First-principles data

Formula & Space group & System & Method & Result \\
\hline
V$_2$O$_3$F & Imma, orthorhombic & - & r2SCAN+U and HSE06 & wavenumber of the most intense infrared band 522 cm⁻¹; I$_{IR}$ of the strongest band 1398 km/mol; total infrared absorption intensity 6840 km/mol; highest infrared-active longitudinal optical mode frequency 866 cm⁻¹ \\
CrB-type YSi & - & Si 2p3/2 XPS peak & HSE06 & XPS binding energy referenced to E$_F$ 98.87 eV \\
Ag$_2$HgSiS$_4$ & Pmn2$_1$, orthorhombic & mobile electrons & r2SCAN+SOC & maximum PF/τ at 900 K with a Seebeck coefficient of at least 100 μV/K in magnitude 8.9 ×10¹⁰ W/(m K² s) \\
AgCuO$_2$ & C2/m, monoclinic & free holes & HSE06+SOC & 600 K Seebeck coefficient when doped to 1e+18 carriers per cubic centimeter 695 μV K⁻¹; 600 K Seebeck coefficient when doped to 1e+19 carriers per cubic centimeter 570 μV K⁻¹; 600 K Seebeck coefficient when doped to 1e+20 carriers per cubic centimeter 374 μV K⁻¹; 600 K Seebeck coefficient when doped to 1e+21 carriers per cubic centimeter 184 μV K⁻¹ \\